First-principles data

## scission of surface-bound CHNH2 into surface-bound NH2 and CH on Ni(111)
harmonic transition-state theory on optB88-vdW//rev-vdW-DF2 results
remark: the same calculation in rev-vdW-DF2 missed its lab check on barriers
log10 of the forward rate coefficient in s⁻¹ at 200 °C: 5.6
log10 of the forward rate coefficient in s⁻¹ at 300 °C: 7.0
log10 of the forward rate coefficient in s⁻¹ at 400 °C: 8.0
log10 of the reverse rate constant in s⁻¹ at 300 °C, per site at unit coverages: 2.3

## reaction Mo(N(CH3)2)(NH2)* → Mo(N(CH3)2)(NH)* + H* on Mo/N-terminated β-Mo2N(001)
harmonic transition-state theory on RPBE//rev-vdW-DF2 results
log10 of the forward rate coefficient in s⁻¹ at 200 °C: 1.4
log10 of the forward rate coefficient in s⁻¹ at 300 °C: 3.5
log10 of the forward rate coefficient in s⁻¹ at 400 °C: 5.0
log10 of the reverse rate constant in s⁻¹ at 300 °C, per site at unit coverages: 1.7

## *WO2F → *WO2 + *F on t-WSi2(112) (tetragonal phase, Si-terminated)
harmonic transition-state theory on optB88-vdW//rev-vdW-DF2 results
remark: the same calculation in rev-vdW-DF2 missed its lab check on barriers
log10 of the forward rate coefficient in s⁻¹ at 200 °C: 8.1
log10 of the forward rate coefficient in s⁻¹ at 300 °C: 8.8
log10 of the forward rate coefficient in s⁻¹ at 400 °C: 9.3

## BF2* → BF* + F* on Mo(110)
harmonic transition-state theory on RPBE//rev-vdW-DF2 results
log10 of the forward rate coefficient in s⁻¹ at 200 °C: 8.4
log10 of the forward rate coefficient in s⁻¹ at 300 °C: 9.1
log10 of the forward rate coefficient in s⁻¹ at 400 °C: 9.6
log10 of the reverse rate constant in s⁻¹ at 300 °C, per site at unit coverages: 5.5

## decomposition of surface-bound SiI2OCH(CH3)2 to surface-bound CH3CH(CH3)O and SiI2 on silicon-terminated C54-TiSi2(111)
harmonic transition-state theory on RPBE//rev-vdW-DF2 results
log10 of the forward rate coefficient in s⁻¹ at 200 °C: 8.8
log10 of the forward rate coefficient in s⁻¹ at 300 °C: 9.6
log10 of the forward rate coefficient in s⁻¹ at 400 °C: 10.1
log10 of the reverse rate constant in s⁻¹ at 300 °C, per site at unit coverages: 11.2

## the reaction SiHCl2* → SiCl2* + H* on Ru(0001)
harmonic transition-state theory on rev-vdW-DF2 results
remark: this method missed its lab check on barriers
log10 of the forward rate coefficient in s⁻¹ at 200 °C: 13.0
log10 of the forward rate coefficient in s⁻¹ at 300 °C: 13.1
log10 of the forward rate coefficient in s⁻¹ at 400 °C: 13.1
log10 of the reverse rate constant in s⁻¹ at 300 °C, per site at unit coverages: 11.8

## the reaction PH3* → PH2* + H* on Al/Rh-terminated RhAl(110)
harmonic transition-state theory on rev-vdW-DF2 results
remark: this method missed its lab check on barriers; the saddle is mainly another motion than the bond's breaking
log10 of the forward rate coefficient in s⁻¹ at 200 °C: 10.6
log10 of the forward rate coefficient in s⁻¹ at 300 °C: 10.8
log10 of the forward rate coefficient in s⁻¹ at 400 °C: 11.0
log10 of the reverse rate constant in s⁻¹ at 300 °C, per site at unit coverages: 5.7
log10 of the reactive sticking probability at 300 °C: 0.0

## reaction Rh(C2H4)2(Cp)* → Rh(cyclo[CCHCHCHCH])(C2H4)2* + H* on Rh(111) precovered with 3.8 NH per nm², 1.57 nm² surface supercell
harmonic transition-state theory on RPBE//rev-vdW-DF2 results
remark: may be too fast, as any rise to the separated fragments isn't counted; the reactant is unbound in this method, so this means little
log10 of the forward rate coefficient in s⁻¹ at 200 °C: 8.2
log10 of the forward rate coefficient in s⁻¹ at 300 °C: 9.0
log10 of the forward rate coefficient in s⁻¹ at 400 °C: 9.6